La2TeSeH2 in P-6m2; DFT-PBEsol; lowest zone-center optical phonon frequency (negative if imaginary): 93.18 cm⁻¹
Cd4Mg2STe5 in P3m1; DFT-r2SCAN; lowest zone-center optical phonon frequency (negative if imaginary): 19.49 cm⁻¹